Calculated properties

OH-terminated α-cristobalite SiO<sub>2</sub>(101) with 4.9 OH nm⁻² as single silanols, reaction O-H* + SiCl4 + NMe3 → O-SiCl3* + NMe3·HCl (first ligand exchange), simulation box cross-sectional area: 1.63 nm2; r2SCAN+rVV10; net change over the step in the simulation cell's out-of-plane dipole (positive outwards, initial surface to final surface, any gas-phase product removed): 0.05 e Å
Cl/Si<sub>0.5</sub>Ge<sub>0.5</sub>(100)-(2×1) at a coverage of one Cl on each dimer atom, etch step H(g) → H (on the site's neighbour Ge), with the surface's Si-Ge parted (the first reaction of H• near the Si-Ge back bond of (*Ge)2SiCl2; once the site has reacted with 1 Cl2), near the site: one Ge that starts bonded to Si at 2.37, Si at 2.39, Si at 2.42 and Ge at 2.47 Å, 1.22 nm² cell; r2SCAN+rVV10 (remark: includes the strain of a crowded layer; one random arrangement of the alloy); change in outward dipole moment per cell from the initial surface to the adsorbed products: -0.01 e Å
(111) face of silicon with one hydrogen atom chemisorbed on every outermost atom, reaction Si-H* + SiH(NMe2)3 → Si-SiH(NMe2)2* + HNMe2 (ligand exchange on a hydrogen-ended surface), simulation box cross-sectional area: 1.15 nm2; r2SCAN+rVV10; net change over the step in the simulation cell's out-of-plane dipole (positive outwards, initial surface to final surface, any gas-phase product removed): 0.35 e Å